Calculated properties

Experimentally, NbSe2 (P-3m1) has a = 3.53, c = 6.29 Å (CdI2 type, listed with 1050 C). Experimentally, NbSe2 (hexagonal, P63/mmc) has a density of 6.3 g/cm³ (298 K). PBE+D3(BJ) predicts that 1T-NbSe$_{2}$ has a crystal density of 6.706 g/cc, an average nearest-neighbor distance of 2.597 Å, a cell length a of 3.427 Å, a c-axis lattice parameter of 6.106 Å and an average nearest-neighbor distance at the 3-coordinate Se site of 2.597 Å.
DFT-PBEsol predicts that Zr$_{3}$SrBa$_{2}$O$_{9}$ (Cmmm) has a crystal density of 5.971 g/cc, an average nearest-neighbor distance of 2.249 Å, a cell length a of 5.894 Å, a b-axis lattice constant of 17.67 Å, a c-axis lattice parameter of 4.166 Å and an average nearest-neighbor distance at the 6-coordinate Zr site of 2.083 Å.
DFT-PBE gives PtGe (F$\bar{4}$3m) a crystal density of 9.976 g/cc, an average nearest-neighbor distance of 2.437 Å, a cell length a of 5.628 Å and an average nearest-neighbor distance at the 4-coordinate Pt site of 2.437 Å.
DFT-PBE gives Nd$_{4}$PbSrO$_{8}$ (Amm2) a crystal density of 7.070 g/cc, an average nearest-neighbor distance of 2.361 Å, a cell length a of 11.45 Å, a b-axis lattice constant of 3.523 Å, a c-axis lattice parameter of 11.65 Å and an average nearest-neighbor distance at the 6-coordinate Nd site of 2.395 Å.
DFT-PBEsol predicts that Sr2PdHgO4 (P4/mmm) has a crystal density of 6.385 g/cc, an average nearest-neighbor distance of 2.133 Å, a cell length a of 3.898 Å, a c-axis lattice parameter of 9.352 Å and an average nearest-neighbor distance at the 8-coordinate Sr site of 2.764 Å.
DFT-PBE gives MoMnTaP$_{3}$ (R3) a crystal density of 8.202 g/cc, an average nearest-neighbor distance of 2.415 Å, a cell length a of 5.586 Å, a c-axis lattice parameter of 9.545 Å and an average nearest-neighbor distance at the 6-coordinate Mn site of 2.423 Å.
PBE+D3(BJ) predicts that W2S3Se (P-3m1) (P-3m1 order with 5% unlike pairs) has a crystal density of 8.345 g/cc, an average nearest-neighbor distance of 2.430 Å, a cell length a of 3.184 Å and a c-axis lattice parameter of 24.61 Å.
DFT-PBE predicts that Sn7Ge (P-43m) (-0.75% biaxial strain in the (110) plane) has a crystal density of 5.395 g/cc, an average nearest-neighbor distance of 2.778 Å, a minimum distance from Sn to its nearest neighbors of 2.729 Å, a maximum first-shell Sn–neighbour separation r$_{max}$ of 2.864 Å and an ε$_{⊥}$ (normal to the (110) plane) of 0.513 %.